crystal & system & theory & remark & result \\
\hline
V_O defect in amorphous InGaZnO4 generated with a cooling rate of 270 K/ps & averaged over sites & DD-PBE0 + transition-state theory with r2SCAN prefactors & a learned potential made the glass; not checked against measurements & log10 vacancy hopping rate [s⁻¹], lowest-Ea jump, charge +2, 100 °C 3.2; log10 vacancy hopping rate [s⁻¹], lowest-Ea jump, charge +2, 250 °C 6.0; log10 vacancy hopping rate [s⁻¹], lowest-Ea jump, charge +2, 400 °C 7.5 \\
interstitial H2 molecule in amorphous In-Ga-Zn oxide (In:Ga:Zn = 1:4:1) & mean over sites next to voids & HISS + transition-state theory with r2SCAN prefactors & a learned potential made the glass; not checked against measurements & log10 of the lowest-barrier hop rate per second for H2 migration, charge 0, at 100 °C -3.4; log10 of the lowest-barrier hop rate per second for H2 migration, charge 0, at 250 °C 1.1; log10 of the lowest-barrier hop rate per second for H2 migration, charge 0, at 400 °C 3.6 \\